Computed values

compound; symmetry; system; functional; result
ordered PtGe0.375Si0.625; Cm; neutral Ge_Pt (site 5 of 6), 32 atoms/cell; SCAN; DOS within ~0.4 eV of E_F 0.274 states/eV per atom
As3 Co4 Sb1 Ti4; P-43m; -; PBE; optical birefringence (extraordinary minus ordinary) 0.000
Al3 As3 In2 P2; R3m; (11-20) face, slab thickness = 4.1 Å; PBEsol; specific surface energy 0.59 J m-2
Rh; -; slab cut parallel to the (110) plane, ≈13 Å thick, Rh → Ru substitution at the outermost Rh sites; PBEsol; calculated bandgap 0.00 eV